## Al (aluminium) (space group Fm-3m), unsupported (100) film with a thickness of 2.99 nm, made, 15-layer slab at 300 K, current in the [011] direction, from site projections within atomic spheres
r²SCAN results
proportion of the total ballistic conductance G_bal in atomic plane 7, counting from the top: 6.4 %
proportion of the total ballistic conductance G_bal in atomic plane 8, counting from the top: 6.4 %

## RhSi (space group P213), free-standing 1.07 nm diameter [110] nanowire, 46 atoms per repeat, as Rh23Si23, 300 K, current along the wire, by projection on atomic spheres
r²SCAN results
proportion of the total ballistic conductance G_bal on atoms with reduced coordination: 75.0 %

## IrSi (iridium monosilicide) (space group Pnma), freestanding 0.59-nm-diameter nanowire oriented along the [001] direction, 12 atoms/cell, cell formula Ir6Si6, 300 K, I ∥ wire axis, site-projected within atomic spheres
r²SCAN results
remark: partly reconstructed from the ideal cut; magnetic here, unlike the bulk, perhaps spuriously; its moments gain little, and may vanish with more k-points
proportion of the total ballistic conductance G_bal on atoms with reduced coordination: 99.0 %

## Ru2Si (space group Pnma), unsupported (001) film with a thickness of 0.99 nm, made, conduction along [010] at 300 K, partitioned by atomic-sphere projection weights, slab of 16 atomic layers cleaved to leave Si 0.24 Å above the underlying Ru plane on each face
r²SCAN results
ballistic conductance projected onto layer 1 from the top (Si), normalised to the total: 0.8 %
ballistic conductance projected onto layer 2 from the top (Ru), normalised to the total: 10.3 %
ballistic conductance projected onto layer 3 from the top (Ru), normalised to the total: 10.5 %
ballistic conductance projected onto layer 4 from the top (Si), normalised to the total: 0.7 %
ballistic conductance projected onto layer 5 from the top (Ru), normalised to the total: 7.3 %
ballistic conductance projected onto layer 6 from the top (Ru), normalised to the total: 10.0 %